First-principles data

| Compound | Space group | Case | Theory | Remark | Result |
|---|---|---|---|---|---|
| OH/β-Si$_3$N$_4$(0001) (clean surface) | - | coverage 0.67 per nm², intact | r2SCAN+rVV10 | the surface is metastable, as it has a lower form | Bader charge on the adsorbate (net, positive for electron loss) -0.84 e; adsorbate-induced shift of the vacuum level 0.19 eV; absolute net spin population of the adsorbate from Hirshfeld analysis 0.01 Bohr magnetons |
| monoclinic (P21/c) Hf$_{0.5}$Zr$_{0.5}$O$_2$ with La on 6.25% and Al on 6.25% of cation sites and compensating vacancies on 3.12% of O sites | - | stress-free, one quasi-random Hf14Zr14La2Al2O62 cell | DFT-r2SCAN | - | one third of the trace of the static dielectric tensor at fixed strain 20.9; lowest principal static dielectric constant at constant strain 18.2; second-largest principal static permittivity at constant strain 20.4; highest principal component of the static clamped-strain permittivity 24.1 |
| wurtzite AlN | P63mc | O on N's site, charge 0, spin 1/2, about Cs symmetry, nucleus: N with 4 Al at 1.87 to 1.89 Å, 1.89 Å from the atom with the most spin, mean of 4 alike | DD-PBE0 on HSE06 geometries | this charge is never the stable one | isotropic hyperfine parameter A$_{iso}$ of ¹⁴N 32.0 MHz; b(¹⁴N) in A∥ = a + 2b 1.80 MHz; ¹⁴N NQCC -0.19 MHz; atomic spin population (Voronoi partitioning) 0.053 electrons |
| zinc-blende InAs | F-43m | Sn on In's site | r2SCAN+rVV10 with HSE06 band edges + a hydrogenic model with r2SCAN's band mass | spin-orbit coupling matters here, and is left out; this method missed its lab check | (+/0) donor level above the valence band 0.42 eV; (+/0) donor level below the conduction band 0.00 eV |
| lone Rh adatom on Rh(111) capped with one pseudomorphic Ir monolayer | - | - | r2SCAN+rVV10 | not checked against measurements; the program warned about an electronic state; the slab's magnetism may be an artefact; the added element's arrangement is assumed | activation energy for adatom hopping along the easiest direction 0.250 eV |
| gas-phase reaction Si(CH3)3(N(CH3)2) + HOSiH2OSiH2OH → Si(CH3)3(OSiH2OSiH2OH) + HN(CH3)2 | - | second reactant: a molecular model of a pair of neighbouring silanols; surface modeled: silica | ωB97X-D3(BJ) | - | length of the newly formed Si–O bond in the first product 1.66 angstrom; Mayer bond order (MBO) of the newly formed Si–O bond in the first product 1.02; length of the newly formed H–O bond in the first product 0.96 angstrom; Mayer bond order (MBO) of the newly formed H–O bond in the first product 0.93; net atomic charge on the first product's reaction-site Si from Hirshfeld population analysis 0.45 e; newly formed H–N bond distance in product 2 1.01 angstrom |
| diffusion of the pair of substitutional Fe and a vacancy on Ti sites in bulk rock-salt TiN | - | - | DFT-r2SCAN | not checked against measurements | energy barrier for migration 3.23 eV |
| an isolated pair of neutral Sn and Au atoms | - | lowest electronic state found, positive if the Au end is positive | scalar-relativistic r2SCAN | - | electric dipole moment at an internuclear distance of 1.5 Å -0.35 D; electric dipole moment at an internuclear distance of 1.6 Å -0.12 D; electric dipole moment at an internuclear distance of 1.8 Å 0.08 D; electric dipole moment at an internuclear distance of 2 Å 0.04 D; electric dipole moment at an internuclear distance of 2.2 Å -0.21 D; electric dipole moment at an internuclear distance of 2.4 Å -0.64 D |
| O vacancy in amorphous In–Ga–Zn–O with a cation ratio In:Ga:Zn of 3:1:1 | - | 168-atom sample no. 6 | DFT-HSE06 | a learned potential made the glass; not checked against measurements; the RPA puts such levels lower in energy | (+2/0) charge transition level below the conduction band minimum, between the most stable site of each charge state -0.37 eV |
| aqueous GaCl$_2$(H$_2$O)-SbH$_2$ + HCl reaction (Ga–Sb cleavage, GaSb cluster model) | - | 3 further explicit waters, etchant at 1 mol/L, its parts already together, a path on which the metal first binds the new group | r2SCAN-D4/SMD//B3LYP-D4 | this method missed its lab check; the metal has fewer neighbors than in many solids, so may react far more easily than its film; the metal may hold too few waters; ωB97M-V's barriers on metals are below measured ones | Gibbs energy of activation at 25 °C taken as the largest increase from the reactants or any preceding minimum 67.9 kJ mol⁻¹; common logarithm of the transition-state theory (TST) rate per bond per second with 1 molar pre-associated etchant at 25 °C 0.9 |
| gaseous SiClBrI | - | name: bromochloroiodosilyl radical | ωB97X-D3(BJ) | - | zero-point energy correction 0.111 eV |
| Ir | Fm$\bar{3}$m, No. 225 | substitutional Si atom (Si$_{\mathrm{Ir}}$) | RPBE on r2SCAN geometries | not checked against measurements | solution energy of Si relative to bulk Si -0.46 eV |
| reaction Ta(CH3O)5(g) + 4 [Al(N(CH3)2)3]2(g) → Al3Ta(s) + 5 Al(N(CH3)2)2(CH3O)(g) + 14 CH3NCH2(g) + 7 H2(g) | - | - | RPBE//rev-vdW-DF2 | this method missed its lab check, putting depositions too far uphill | reaction energy from total electronic energies 18.61 eV; reaction free energy at 200 °C with each gas at 1 bar -0.63 eV; reaction free energy at 300 °C with each gas at 1 bar -4.06 eV; reaction free energy at 400 °C with each gas at 1 bar -7.50 eV |
| asymmetric 96° (3 $\bar{2}$ 5)/($\bar{4}$ 1 $\bar{5}$) bicrystal boundary in NiSi (MnP prototype) | - | - | DFT-r2SCAN | not checked against measurements; a lower structure may exist | GB energy 1.08 J/m² |
| cleavage of CH$_2$CH* into CH$_2$* and CH* on PtSi(011) terminated by Si (axis convention b < a < c) | - | - | r2SCAN+rVV10//rev-vdW-DF2 | the same calculation in rev-vdW-DF2 missed its lab check | E$_{TS}$ − E$_{IS}$, with the adsorbed reactant as initial state 2.21 eV |
| dimer-reconstructed Si(100)-(2×1) surface with each dimer atom capped by one F | - | etch step F2(g) → F (on a further Si) + F (on its neighbour Si and a further Si), with the surface's Si-Si parted (the first reaction of F2 near the Ge-Si back bond of (*Si)2GeF2; once the site has reacted with 1 F2; Ge in place of the reacting Si atom), 1.18 nm² cell | transition-state theory on rev-vdW-DF2//r2SCAN+rVV10 | r2SCAN+rVV10 missed its lab check on barriers; another bond may react more easily; the saddle may be that of another motion | log10 of the reaction rate per free site (s⁻¹) from the gas at 1 Torr and 25 °C 3.8; log10 of the reaction rate per free site (s⁻¹) from the gas at 1 Torr and 250 °C 3.7; log10 of the reaction rate per free site (s⁻¹) from the gas at 1 Torr and 600 °C 3.8 |